| Compound | Symmetry | Case | lab value | Theory | Remark | Theoretical energy band gap [eV] |
|---|---|---|---|---|---|---|
| tetragonal Ga5InCu2P4S4 | I-42m, #121 | - | - | HSE06 hybrid DFT | - | 1.69 |
| (11-20)-oriented trigonal Ge3SeTe2 surface | P3m1, #156 | film 10.2 angstroms in thickness | - | HSE06 hybrid DFT | - | 1.06 |
| (0 1 0)-oriented monoclinic ZnHg2Te3 surface | Cc, #9 | film 13.5 angstroms in thickness | - | GGA-PBEsol | - | 0.61 |
| Sc2Ru3Al | Cmmm | (100) surface, 8.7 Å film | - | HSE06 hybrid DFT | - | 0.00 |
| monoclinic Sn2HfS2Se4 | C2/m, #12 | two-dimensional crystal, 2-layer stack | - | HLE17 | - | 0.65 |
| (1 1 0)-oriented tetragonal Ni2PdPtFe6 surface | P4mm, #99 | film 5.6 angstroms in thickness | - | AM05 | - | 0.00 |
| (11-20)-oriented rhombohedral SnPbPo2 surface | R-3m, #166 | film 9.2 angstroms in thickness | - | GGA-PBEsol | - | 0.28 |
| (11-20)-oriented hexagonal Mo2TaC surface | P63/mmc, #194 | film 4.5 angstroms in thickness | - | HSE03 | - | 0.00 |
| tetragonal AuCuCs2Cl6 | I4/mmm, #139 | - | - | HSE06 hybrid DFT | - | 1.56 |
| In2Ga2Se3Te | Pm | sheet, 1 layer | - | rVV10 | - | 1.22 |
| (1 0 0)-oriented orthorhombic Hg2CdSTe2 surface | Imm2, #44 | film 4.5 angstroms in thickness | - | GGA-PBEsol | - | 0.93 |
| In2Au2Ca | - | (100)-oriented slab, ~9 Å thick, indexed on the ordered crystal's axes | - | HSE06 hybrid DFT | - | 0.00 |
| tetragonal Zr4Mg5 | I4/mmm, #139 | - | - | HSEsol | - | 0.00 |
| (0 1 0)-oriented monoclinic ULi2Te3 surface | C2/m, #12 | film 6.4 angstroms in thickness | - | HSE06 hybrid DFT | - | 0.56 |
| (1 1 0)-oriented cubic SnNiMn surface | F-43m, #216 | film 8.2 angstroms in thickness | - | HSE06 hybrid DFT | - | 0.00 |
| triclinic MoTi5 | P-1, #2 | - | - | r2SCAN meta-GGA | - | 0.00 |
| (1 0 0)-oriented monoclinic MgSbSe2Br surface | C2/m, #12 | film 13.0 angstroms in thickness | - | HISS+SOC | - | 1.87 |
| Ga3PAs2 | - | (010)-oriented slab, ~10 Å slab cut parallel to the {10-10} planes of the hexagonal parent structure | - | HSEsol | - | 1.62 |
| (10-10)-oriented hexagonal RhTiP surface | P-62m, #189 | film 10.8 angstroms in thickness | - | HSEsol | - | 0.00 |
| monoclinic BiLi6Sb | C2/m, #12 | - | - | HSE06 hybrid DFT | - | 0.84 |
| monoclinic Ga8Ir4FeMn | C2/m, #12 | - | - | HSE06 hybrid DFT | - | 0.00 |
| Hf2GaN | P63/mmc | (10-10) surface, 8.3 Å film | - | HSE12 | - | 0.00 |
| (0 1 0)-oriented monoclinic InPt2Y surface | P21/m, #11 | film 6.5 angstroms in thickness | - | r2SCAN+SOC | - | 0.00 |
| (10-10)-oriented trigonal InAg2ScO4 surface | P-3m1, #164 | film 5.6 angstroms in thickness | - | HSE12s | - | 2.32 |
| (1 0 1)-oriented tetragonal Tl2SeCl2Br4 surface | I4/m, #87 | film 11.6 angstroms in thickness | - | r2SCAN meta-GGA | - | 2.16 |
| orthorhombic AlInPAs | Pmm2, #25 | - | - | HSE06 hybrid DFT | - | 1.88 |
| Mn5Co | Cmmm | - | - | PBEsol+DMFT | - | 0.00 |
| IrB | P-6m2 | (11-20) surface, 10.6 Å film | - | optB86b-vdW | - | 0.00 |
| (0 1 0)-oriented orthorhombic SnPb4Se2Te3 surface | Imm2, #44 | film 6.3 angstroms in thickness | - | HSE06 hybrid DFT | - | 1.43 |
| (10-10)-oriented hexagonal Ga2Ni3Sc surface | P63/mmc, #194 | film 7.0 angstroms in thickness | - | HSE06 hybrid DFT | - | 0.00 |
| monoclinic InAu5 | P2/m, #10 | - | - | HSE06 hybrid DFT | - | 0.00 |
| (0 0 1)-oriented gamma-MnO2 surface | C2/m, #12 | film 10.5 angstroms in thickness | bulk MnO2 (phase not stated): band gap 0.25 eV | HSE06 hybrid DFT | not the ground state | 1.64 |